DFT results

Sb_1 on Os(0001)
functional: r²SCAN+rVV10
shortest interatomic distance to Os at the equilibrium adsorption site (lowest in energy): 2.68 Å
adatom z coordinate at its ground-state site, with the clean surface's topmost atom at z = 0: 2.14 Å
atoms-in-molecules (AIM) charge at the lowest-energy site: 0.31 e
magnitude of the Hirshfeld atomic spin population N↑ − N↓ of the adatom at the minimum-energy site: 0.00 μ_B
hcp−fcc hollow-site energy difference: -0.078 eV